Calculated properties

Ti4MoAl3 (I4/mmm) | PBEsol | theoretical density: 4.888 g cm⁻³ | mean NN distance: 2.706 angstrom | mean nearest-neighbour (NN) distance of titanium for a coordination number of 14: 2.912 angstrom
Fe₃CoPt₄ (P4/mmm) | EAM (force field) | Hill shear modulus: 59.67 GPa | Hill Young's modulus E_H: 164.1 GPa | elastic stiffness constant C11: 325.6 GPa | elastic stiffness constant C12: 148.3 GPa | elastic stiffness constant C13: 198.0 GPa | elastic stiffness constant C33: 235.3 GPa
YAg₂Al₂ (P4/nmm) | r²SCAN | average volume per atom: 19.8 Å3/atom
ordered Sr₀.₈Ca₀.₂O (I4/m), (110) surface, film thickness 22.6 Å | r²SCAN-L | ionisation energy: 3.35 eV